Calculated properties

* GaAlB2N4 (space group Cm): DFT (PBEsol) (remark: doubtful) electron effective mass 0.73 m_e
* Ca3ReH7 (space group P6_3/mmc, no. 194): DFT (PBE) electron effective mass 0.92 m_e
* langasite-type Ba3Ga3Si2NbO14: DFT (PBE) electron effective mass 0.91 m_e
* KF (space group Fm-3m), +2% uniaxial strain along [001], other dimensions held: PBE+D3(BJ) electron effective mass 0.55 m_e
* ScIn2GaO6 (space group R3, no. 146): rSCAN electron effective mass 0.31 m_e
* ZnSiS3 (space group Cc, no. 9), +1.5% uniaxial strain parallel to [001]: DFT (PBE) electron effective mass 0.65 m_e
* WTe2, two-dimensional structure, ε_biax = +0.75% in plane: DFT-LDA electron effective mass 0.30 m_e
* GeSi2O6 (space group C222, no. 21), +1.5% strain along [010], no Poisson relaxation: DFT (PBE) electron effective mass 0.54 m_e
* CaZnTe2 (space group R-3m, no. 166): DFT (PBEsol) (remark: doubtful: the gap is so narrow that the bands may be inverted) electron effective mass 0.24 m_e
* TeF4 (space group P2_12_12_1, no. 19), strained +4.5% in shear between [001] and [010]: PBEsol+D3(BJ) electron effective mass 1.17 m_e
* Ga2Ge4O11 (space group P-1, no. 2), constrained to the In2Ge4O11 lattice: r²SCAN+D3(BJ) electron effective mass 0.34 m_e
* Hf2SnO6 (space group P-3m1, no. 164), pressure: 7.5 GPa: DFT (PBEsol) electron effective mass 0.62 m_e